Computed values

When Os on Si's site in α-quartz SiO2 (P3221) (net spin 0 μB at charge 0 and 1 μB at charge -1, in a metastable form at charge -1) is calculated with r2SCAN meta-GGA (remark: the spin is unsure; a lower electronic state was found; such values missed their lab check), the luminescence band width at 0 K for capture of a hole by the defect with charge -1 is 0.62 eV.
When tetrakis(tert-butoxo)hafnium adsorbed on a full inhibitor layer of bis(dimethylamino)dimethylsilane (bound by SiMe2(NMe2)2 → SiC6H17N2* + ½ H2; 1.9 per nm²), less one molecule per cell, on bare Ru(0001) surface (1.57 nm² cell) is calculated with optB88-vdW//r²SCAN+rVV10 (remark: not checked against measurements), the E_ads of the molecule (negative = bound) is -1.70 eV.